First-principles data

transition-state theory on ωB97M-V//r2SCAN+rVV10 run on α-cristobalite SiO2(101) with single silanols (one OH per surface Si) at 4.9 per nm², reaction O-AlMe2* + H2O → O-AlMe(OH)* + CH4 (co-reactant's ligand exchange; following O-H* + AlMe3 → O-AlMe2* + CH4; the grafted Al is bonded to one O and one OH of the surface), cell cross-section 1.63 nm² parallel to the surface (remark: r2SCAN+rVV10 missed its lab check on barriers) finished: log₁₀ of the first-order rate constant for reaction from the adsorbed state, in s⁻¹, at 400 °C = 5.1
transition-state theory on r2SCAN+rVV10 run on Si(001) 2x1 (rest of the surface covered with Cl), reaction SiHCl3(g) → SiCl3* + H* (dissociative adsorption) at the two atoms of one dimer (bare Si and bare Si), calculated in a cell of 2.36 square nanometers (remark: this method missed its lab check on barriers) finished: log10 of the first-order rate constant in s⁻¹ for barrier crossing from the adsorbed state at 800 °C = 9.0, log10 of the first-order rate constant in s⁻¹ for barrier crossing from the adsorbed state at 1000 °C = 9.5
transition-state theory on ωB97M-V//r2SCAN+rVV10 run on hydrogen-covered silicon (001) 2×1 surface, reaction SnH4(g) + H* → SnH3* + H2(g) (exchange with a surface group; the two bonds swap partners) at a surface Ge atom next to Ge, cell cross-section 2.36 nm² parallel to the surface (remark: not checked against measurements) finished: log₁₀ of the first-order rate constant for reaction from the adsorbed state, in s⁻¹, at 800 °C = 2.0